Calculated properties

Compound; Functional; Remark; Reaction energy (each species adsorbed separately) [eV]
the reaction Hf(MeCp)(NH2)* → Hf(MeCp)* + NH2* on Hf/N-terminated HfN(100); RPBE//rev-vdW-DF2; this method puts whole depositions too far uphill; 0.87